Calculated properties

Calculations on N adlayer on the mixed Hf/N-terminated HfN(100) surface (supercell area of 1.03 nm²) with harmonic free energies on RPBE//rev-vdW-DF2 (remark: not checked against measurements; rough, and ignores reactions) yield an equilibrium coverage (200 °C, under 10 Pa of N2) of 0.0 per nm², an equilibrium coverage (300 °C, under 10 Pa of N2) of 0.0 per nm² and an equilibrium coverage (400 °C, under 10 Pa of N2) of 0.0 per nm².
With harmonic free energies on optB88-vdW//rev-vdW-DF2, we obtain for F adlayer on the mixed Co/Si-terminated CoSi2(110) surface (supercell area of 1.21 nm²) (remark: not checked against measurements; rough, and ignores reactions; a lower bound, as no denser layer was counted) an equilibrium coverage (200 °C, under 10 Pa of F2) of 17.3 per nm², an equilibrium coverage (300 °C, under 10 Pa of F2) of 17.3 per nm² and an equilibrium coverage (400 °C, under 10 Pa of F2) of 17.3 per nm².
Calculations on a layer of N adatoms on C54-TiSi2(131) with Si/Ti termination (lattice constants a < b < c) (supercell area of 1.11 nm²) with harmonic free energies on rev-vdW-DF2 (remark: not checked against measurements; rough, and ignores reactions; a lower bound, as no denser layer was counted) yield an equilibrium coverage (200 °C, under 10 Pa of N2) of 16.3 per nm², an equilibrium coverage (300 °C, under 10 Pa of N2) of 16.3 per nm² and an equilibrium coverage (400 °C, under 10 Pa of N2) of 16.3 per nm².
Calculations on PF3-covered Ni/Si-terminated NiSi(010) (b < a < c setting) (supercell area of 1.16 nm²) with harmonic free energies on r²SCAN+rVV10//rev-vdW-DF2 (remark: not checked against measurements; rough, and ignores reactions) yield an equilibrium coverage (300 °C, under 10 Pa of PF3) of 0.0 per nm² and an equilibrium coverage (400 °C, under 10 Pa of PF3) of 0.0 per nm².
With harmonic free energies on r²SCAN+rVV10//rev-vdW-DF2, we obtain for an adlayer of PF3 on Al-terminated RuAl(100) (1.07 nm² cell) (remark: not checked against measurements; rough, and ignores reactions; a lower bound, as no denser layer was counted) an equilibrium coverage (200 °C, under 10 Pa of PF3) of 2.8 per nm².
Calculations on Cl adlayer on the mixed Si/Ti-terminated Ti5Si3(0001) surface (supercell area of 1.44 nm²) with harmonic free energies on r²SCAN+rVV10//rev-vdW-DF2 (remark: not checked against measurements; rough, and ignores reactions; a lower bound, as no denser layer was counted) yield an equilibrium coverage (200 °C, under 10 Pa of Cl2) of 11.1 per nm², an equilibrium coverage (300 °C, under 10 Pa of Cl2) of 11.1 per nm² and an equilibrium coverage (400 °C, under 10 Pa of Cl2) of 8.3 per nm².
Calculations on an adlayer of atomic Br on Si-terminated Mo5Si3(110) (1.01 nm² cell) with harmonic free energies on RPBE//rev-vdW-DF2 (remark: not checked against measurements; rough, and ignores reactions) yield an equilibrium coverage (200 °C, under 10 Pa of Br2) of 7.0 per nm², an equilibrium coverage (300 °C, under 10 Pa of Br2) of 6.0 per nm² and an equilibrium coverage (400 °C, under 10 Pa of Br2) of 6.0 per nm².
With harmonic free energies on r²SCAN+rVV10//rev-vdW-DF2, we obtain for an atomic chlorine overlayer on the Mo/Si-terminated tetragonal MoSi2(110) surface (supercell area of 1.25 nm²) (remark: not checked against measurements; rough, and ignores reactions) an equilibrium coverage (200 °C, under 10 Pa of Cl2) of 10.4 per nm², an equilibrium coverage (300 °C, under 10 Pa of Cl2) of 9.6 per nm² and an equilibrium coverage (400 °C, under 10 Pa of Cl2) of 9.6 per nm².
Calculations on the NO overlayer on ZrSi2(021) (Si termination, c < a < b) (supercell area of 0.92 nm²) with harmonic free energies on optB88-vdW//rev-vdW-DF2 (remark: not checked against measurements; rough, and ignores reactions; a lower bound, as no denser layer was counted) yield an equilibrium coverage (200 °C, under 10 Pa of NO) of 10.9 per nm², an equilibrium coverage (300 °C, under 10 Pa of NO) of 10.9 per nm² and an equilibrium coverage (400 °C, under 10 Pa of NO) of 8.7 per nm².
With harmonic free energies on r²SCAN+rVV10//rev-vdW-DF2, we obtain for O adatom layer on the (111) face of rhodium (supercell area of 1.01 nm²) (remark: rough, and ignores reactions) an equilibrium coverage (300 °C, under 10 Pa of O2) of 13.9 per nm² and an equilibrium coverage (400 °C, under 10 Pa of O2) of 11.9 per nm².
Calculations on I-covered NiAl(100) surface with Al termination (atomic I adlayer) (supercell area of 1.0 nm²) with harmonic free energies on RPBE//rev-vdW-DF2 (remark: not checked against measurements; rough, and ignores reactions) yield an equilibrium coverage (200 °C, under 10 Pa of I2) of 7.0 per nm², an equilibrium coverage (300 °C, under 10 Pa of I2) of 7.0 per nm² and an equilibrium coverage (400 °C, under 10 Pa of I2) of 7.0 per nm².
Calculations on PF3 adlayer on Si-terminated Mo3Si(110) (supercell area of 1.35 nm²) with harmonic free energies on optB88-vdW//rev-vdW-DF2 (remark: not checked against measurements; rough, and ignores reactions) yield an equilibrium coverage (200 °C, under 10 Pa of PF3) of 2.2 per nm², an equilibrium coverage (300 °C, under 10 Pa of PF3) of 0.0 per nm² and an equilibrium coverage (400 °C, under 10 Pa of PF3) of 0.0 per nm².
With harmonic free energies on RPBE//rev-vdW-DF2, we obtain for O adatom layer on the (111) face of nickel (supercell area of 0.85 nm²) (remark: not checked against measurements; rough, and ignores reactions) an equilibrium coverage (200 °C, under 10 Pa of O2) of 9.4 per nm², an equilibrium coverage (300 °C, under 10 Pa of O2) of 9.4 per nm² and an equilibrium coverage (400 °C, under 10 Pa of O2) of 9.4 per nm².
Calculations on IrSi(011) (Si termination, axes b < a < c) with a NH3 adlayer (supercell area of 1.57 nm²) with harmonic free energies on optB88-vdW//rev-vdW-DF2 (remark: not checked against measurements; rough, and ignores reactions) yield an equilibrium coverage (200 °C, under 10 Pa of NH3) of 0.6 per nm², an equilibrium coverage (300 °C, under 10 Pa of NH3) of 0.0 per nm² and an equilibrium coverage (400 °C, under 10 Pa of NH3) of 0.0 per nm².
Calculations on an adlayer of atomic Br on Si-terminated HfSi(210) (axes b < c < a) (1.07 nm² cell) with harmonic free energies on optB88-vdW//rev-vdW-DF2 (remark: not checked against measurements; rough, and ignores reactions) yield an equilibrium coverage (200 °C, under 10 Pa of Br2) of 8.4 per nm², an equilibrium coverage (300 °C, under 10 Pa of Br2) of 7.5 per nm² and an equilibrium coverage (400 °C, under 10 Pa of Br2) of 7.5 per nm².
Calculations on NH3 overlayer on Ir(211) (supercell area of 1.09 nm²) with harmonic free energies on r²SCAN+rVV10//rev-vdW-DF2 (remark: rough, and ignores reactions) yield an equilibrium coverage (200 °C, under 10 Pa of NH3) of 3.7 per nm², an equilibrium coverage (300 °C, under 10 Pa of NH3) of 0.9 per nm² and an equilibrium coverage (400 °C, under 10 Pa of NH3) of 0.9 per nm².
Calculations on a layer of O atoms adsorbed on Sc/Si-terminated ScSi(010) (lattice constants c < a < b) (supercell area of 1.16 nm²) with harmonic free energies on optB88-vdW//rev-vdW-DF2 (remark: not checked against measurements; rough, and ignores reactions; a lower bound, as no denser layer was counted) yield an equilibrium coverage (200 °C, under 10 Pa of O2) of 16.3 per nm², an equilibrium coverage (300 °C, under 10 Pa of O2) of 16.3 per nm² and an equilibrium coverage (400 °C, under 10 Pa of O2) of 16.3 per nm².
Calculations on an adlayer of atomic N on Co(0001) (0.85 nm² cell) with harmonic free energies on r²SCAN+rVV10//rev-vdW-DF2 (remark: not checked against measurements; rough, and ignores reactions) yield an equilibrium coverage (200 °C, under 10 Pa of N2) of 0.0 per nm², an equilibrium coverage (300 °C, under 10 Pa of N2) of 0.0 per nm² and an equilibrium coverage (400 °C, under 10 Pa of N2) of 0.0 per nm².
Calculations on PF3 overlayer on Pt(111) (supercell area of 1.29 nm²) with harmonic free energies on rev-vdW-DF2 (remark: rough, and ignores reactions) yield an equilibrium coverage (200 °C, under 10 Pa of PF3) of 3.9 per nm², an equilibrium coverage (300 °C, under 10 Pa of PF3) of 3.1 per nm² and an equilibrium coverage (400 °C, under 10 Pa of PF3) of 0.0 per nm².
With harmonic free energies on r²SCAN+rVV10//rev-vdW-DF2, we obtain for NH3 on CoSi(100) with mixed Co/Si termination (supercell area of 1.17 nm²) (remark: not checked against measurements; rough, and ignores reactions) an equilibrium coverage (200 °C, under 10 Pa of NH3) of 0.9 per nm², an equilibrium coverage (300 °C, under 10 Pa of NH3) of 0.0 per nm² and an equilibrium coverage (400 °C, under 10 Pa of NH3) of 0.0 per nm².
Calculations on an adlayer of atomic N on Al-terminated D023-ZrAl3(110) (1.47 nm² cell) with harmonic free energies on r²SCAN+rVV10//rev-vdW-DF2 (remark: not checked against measurements; rough, and ignores reactions; a lower bound, as no denser layer was counted) yield an equilibrium coverage (200 °C, under 10 Pa of N2) of 10.2 per nm², an equilibrium coverage (300 °C, under 10 Pa of N2) of 10.2 per nm² and an equilibrium coverage (400 °C, under 10 Pa of N2) of 10.2 per nm².
With harmonic free energies on r²SCAN+rVV10//rev-vdW-DF2, we obtain for an adlayer of NH3 on Ru(10-11) (0.93 nm² cell) (remark: rough, and ignores reactions) an equilibrium coverage (200 °C, under 10 Pa of NH3) of 2.2 per nm², an equilibrium coverage (300 °C, under 10 Pa of NH3) of 1.1 per nm² and an equilibrium coverage (400 °C, under 10 Pa of NH3) of 0.0 per nm².
Calculations on NH3-covered Si-terminated MnP-type RhSi(011) (cell setting b < a < c) (supercell area of 1.58 nm²) with harmonic free energies on r²SCAN+rVV10//rev-vdW-DF2 (remark: not checked against measurements; rough, and ignores reactions) yield an equilibrium coverage (200 °C, under 10 Pa of NH3) of 0.6 per nm², an equilibrium coverage (300 °C, under 10 Pa of NH3) of 0.0 per nm² and an equilibrium coverage (400 °C, under 10 Pa of NH3) of 0.0 per nm².
With harmonic free energies on r²SCAN+rVV10//rev-vdW-DF2, we obtain for an adsorbed NH3 layer on Mo–N-terminated β-phase Mo2N(001) (supercell area of 1.08 nm²) (remark: not checked against measurements; rough, and ignores reactions) an equilibrium coverage (200 °C, under 10 Pa of NH3) of 3.7 per nm², an equilibrium coverage (300 °C, under 10 Pa of NH3) of 0.9 per nm² and an equilibrium coverage (400 °C, under 10 Pa of NH3) of 0.0 per nm².
Calculations on F adatom layer on the (111) face of copper (supercell area of 0.9 nm²) with harmonic free energies on r²SCAN+rVV10//rev-vdW-DF2 (remark: rough, and ignores reactions; a lower bound, as no denser layer was counted) yield an equilibrium coverage (200 °C, under 10 Pa of F2) of 17.7 per nm², an equilibrium coverage (300 °C, under 10 Pa of F2) of 17.7 per nm² and an equilibrium coverage (400 °C, under 10 Pa of F2) of 17.7 per nm².